L12 Fe$_3$Pt(100) in Pm-3m
functional: r2SCAN meta-GGA
surface formation energy: 2.33 J/m²

B2 FeTi(211), spin-unpolarized
functional: r2SCAN meta-GGA
surface formation energy: 3.19 J/m²

LiNbO3-type ZnSnO3 in R3c, (11-20) surface
functional: r2SCAN meta-GGA
surface formation energy: 1.57 J/m²

ordered In$_{0.25}$Al$_{0.75}$P(210) in P-43m
functional: r2SCAN meta-GGA
remark: may be polar
surface formation energy: 1.22 J/m²

ordered Mg$_{0.4}$Zn$_{0.6}$Se(101) in C2
functional: r2SCAN meta-GGA
surface formation energy: 0.47 J/m²

CaLa2Te4 in I-42d, (100) surface
functional: r²SCAN+rVV10
surface formation energy: 0.66 J/m²

ordered Cd$_{0.5}$Zn$_{0.5}$Se$_{0.5}$S$_{0.5}$(11-20) in R3m
functional: r2SCAN meta-GGA
surface formation energy: 0.43 J/m²

Ge$_3$Hf$_5$N(10-10) in P6$_3$/mcm
functional: r2SCAN meta-GGA
surface formation energy: 1.92 J/m²

BiSbTe$_3$(10-14) in R-3m
functional: r²SCAN+rVV10
surface formation energy: 0.47 J/m²

SnYZn(10-14) in P6$_3$/mmc
functional: r2SCAN meta-GGA
surface formation energy: 1.04 J/m²

As$_2$MgSn$_2$(023) in Cmc2$_1$
functional: r²SCAN+rVV10
remark: may be polar
surface formation energy: 0.61 J/m²

CaSnSr(112) in Pnma
functional: r²SCAN+rVV10
surface formation energy: 0.82 J/m²

Al$_2$Ge$_2$Li$_2$Sr(10-17) in R-3m
functional: r2SCAN meta-GGA
surface formation energy: 0.73 J/m²

TaW$_5$(110) in Cmmm
functional: r2SCAN meta-GGA
surface formation energy: 3.79 J/m²

ordered Mg$_{0.25}$Hg$_{0.25}$Zn$_{0.5}$S(001) in I-42m
functional: r2SCAN meta-GGA
surface formation energy: 0.69 J/m²

GaSr$_2$(100) in C2/m
functional: r²SCAN+rVV10
surface formation energy: 0.42 J/m²

AgBaInSn$_2$(112) in I4mm
functional: r2SCAN meta-GGA
surface formation energy: 0.51 J/m²

NbBr2Cl2 in Immm, (013) surface
functional: r²SCAN+rVV10
surface formation energy: 0.14 J/m²

MgSe$_3$Zn$_2$(010) in Cc
functional: r²SCAN+rVV10
surface formation energy: 0.57 J/m²

AsGeMo(20-1) in C2/m
functional: r2SCAN meta-GGA
surface formation energy: 1.01 J/m²

chalcopyrite CdGeP$_2$(211)
functional: r2SCAN meta-GGA
surface formation energy: 0.81 J/m²

F$_6$NO$_2$Pt(100) in Cmmm
functional: r²SCAN+rVV10
surface formation energy: 0.26 J/m²

As$_2$ThY(100) in I4$_1$/amd
functional: r²SCAN+rVV10
surface formation energy: 0.96 J/m²

orthorhombic Ge$_5$Y$_3$(133)
functional: r2SCAN meta-GGA
surface formation energy: 0.89 J/m²

AsClSr$_2$(10-17) in R-3m
functional: r²SCAN+rVV10
surface formation energy: 0.53 J/m²

tetragonal SeTl(110)
functional: r2SCAN meta-GGA
surface formation energy: 0.17 J/m²

As$_3$NSn$_2$Zn$_2$(110) in C2
functional: r2SCAN meta-GGA
surface formation energy: 0.71 J/m²

CCsF$_3$O(100) in P2$_1$/c
functional: r²SCAN+rVV10
surface formation energy: 0.20 J/m²

Al2WO6 in P-31m, (10-10) surface
functional: r2SCAN meta-GGA
surface formation energy: 1.78 J/m²

Ba$_6$O$_8$Zr(511) in Fm-3m
functional: r²SCAN+rVV10
surface formation energy: 0.77 J/m²

Se$_3$Zr$_2$(2-1-16) in R-3
functional: r2SCAN meta-GGA
surface formation energy: 0.65 J/m²

BaBi$_2$Pb$_2$(105) in I4/mmm
functional: r²SCAN+rVV10
surface formation energy: 0.41 J/m²